{"formula": "(21-30)-oriented 180° domain wall in Al0.833Y0.167N with the wurtzite structure", "case": "IDB* model, kink interval 2½ cells, step mechanism: kink motion, random configurations: 1, sites: 216", "xc": "r²SCAN+rVV10", "Al mean bond length (domain interior) [angstrom]": 1.913, "Y mean bond length (domain interior) [angstrom]": 2.215, "Al mean bond length (domain wall) [angstrom]": 1.908, "Y mean bond length (domain wall) [angstrom]": 2.221}